Simulation summary

* cyclo[C(C)CCHCHCH]* → CCHCHCHCC* on Ru(0001): RPBE//rev-vdW-DF2 activation barrier from the adsorbed reactant 0.46 eV